Computed values

cubic perovskite strontium manganese trioxide (temperature: 300) was studied in Boltzmann equation in r2SCAN, where its mean relative phonon linewidth at 300 K (r2SCAN) equals 2.9 % and its wave-like tunneling fraction of the lattice thermal conductivity at 300 K from the Boltzmann transport equation with r2SCAN equals 5.51 %.

Within r2SCAN+U, Ta₃V₅O₂₀ (tantalum vanadium oxide) in P1 is found to have a static dielectric constant ε0 of 39.2.